DFT results

| crystal | space group | case | method | elastic shear modulus [GPa] | Young's modulus E [GPa] | experiment |
|---|---|---|---|---|---|---|
| TiAl2Ge | I-4m2, no. 119 | spin-unpolarized | r²SCAN | 84 | 203 | - |
| NdZn | Pm-3m | - | r²SCAN | 29 | 75 | - |
| Ag2HgSnS4 | I-42m, no. 121 | - | r2SCAN+rVV10 | 12.5 | 35 | - |
| VNi2Be | Fm-3m, no. 225 | spin-unpolarized | r²SCAN | 35 | 100 | - |
| La4NiSb2As2 | P63/mmc, no. 194 | - | r²SCAN | 37 | 95 | - |
| BiMg2AlO6 | R3, no. 146 | - | r²SCAN | 90 | 227 | - |
| Lu2Cd | P63/mmc | - | r²SCAN | 35.5 | 89 | - |
| Ti2NiCu | Pmmn, no. 59 | - | PBE | 26 | 73 | Ti2NiCu (amorphous): Young's modulus = 93 GPa (bulk metallic glass) |
| Mg2NiGa | F-43m, no. 216 | - | r²SCAN | 20 | 55 | - |
| aluminum orthoborate | P21/c, no. 14 | - | r²SCAN | 78.7 | 188 | - |
| La2AuNBr2 | Ibam, no. 72 | - | r²SCAN | 16 | 43 | - |
| FeGeO3(OH) | P21, no. 4 | - | r2SCAN+U | 114 | 283 | - |